Simulation summary

When a single silver atom substituted into the copper lattice 5.4 Å beneath the (100) face is calculated with rev-vdW-DF2 (remark: this method missed its lab check on pure metals), the reaction energy ΔE for host + Ag(s) → Ag-substituted host + Cu(s) is 0.41 eV.
When titanium-doped Hf0.5Zr0.5O2 in the polar Pca2_1 phase, Ti on 6.25% of cation sites ((111) film, 0% biaxial strain, one Hf15Zr15Ti2O64 SQS) is calculated with r²SCAN+rVV10, the effective coordination number of O is 3.4 and the average bond length lav of O is 2.125 Å.
We ran transition-state theory on r²SCAN+rVV10 on the reaction Hf-O-H* + Hf(NMe2)4 → Hf-O-Hf(NMe2)3* + HNMe2 (next cycle's ligand exchange; following O-H* + HfCl4 → O-HfCl3* + HCl and then O-HfCl3* + H2O → O-HfCl2(OH)* + HCl and then O-HfCl2(OH)* + H2O → O-HfCl(OH)2* + HCl and then O-HfCl(OH)2* + H2O → O-Hf(OH)3* + HCl; the grafted Hf is bonded to one O and one OH of the surface) on α-cristobalite SiO2(101) with 4.9 single Si-OH groups per nm² (surface cell area 1.63 nm²) (remark: this method missed its lab check on barriers; a lower path may exist; other bonds change too; the products lie above the transition state) and found that its log₁₀ of the first-order rate constant for reaction from the adsorbed state, in s⁻¹, at 100 °C is 11.5 and its log₁₀ of the first-order rate constant for reaction from the adsorbed state, in s⁻¹, at 200 °C is 11.9.
When the 18 Zn atoms in amorphous In-Ga-Zn-O (In:Ga:Zn = 1:2:1) (quenched structure 4, no defects) is calculated with HSE06 on r²SCAN geometries (remark: such values missed their lab check; a learned potential made the glass), the mean absolute C_Q(⁶⁷Zn) (all sites) is 24.9 MHz and the mean absolute ⁶⁷Zn C_Q of the 17 ZnO4 sites is 25.1 MHz.